a Si dangling bond (backed by two Si and one O) with P in place of the Si near the interface of Al2O3 on Si(001), 0.6 Å into the Si from interface 2, the lower (001) face of Si against Al2O3 by DFT-HSE06 (remark: one site in one model; not checked against measurements) => passivation reaction energy (negative if exothermic) exchanging atoms with black P and Si (Fermi level at mid-gap of Si) -0.77 eV